DFT results

Task: estimate the r2SCAN ΔSCF on r2SCAN+rVV10 geometries result for a Hf atom (in C6H16HfN2; bonded to 2 N, and to 3 O of the surface) of the adsorbed product of the step O-H* + O-Hf(NEtMe)3* → (O)2Hf(NEtMe)2* + HNEtMe (earlier: Hf(NEtMe)4 binds at O-H and loses NEtMe as HNEtMe) on amorphous HfO2 with 6.7 OH per nm² (coverage 0.84 per nm²) (remark: not checked against measurements; one small patch, and a learned potential made the glass; the product may have lower forms; less sure for a transition metal in a compound).
Answer: shift in Hf 4f7/2 binding energy from that of Hf with 4 N nearest neighbours in Hf(NEtMe)4 vapour 0.04 eV, initial-state component of the Hf 4f7/2 CLS relative to Hf bonded to 4 N in gaseous TEMAH 0.76 eV and hafnium 4f7/2 core-level shift, final-state component, relative to Hf bonded to 4 N in gaseous TEMAH -0.72 eV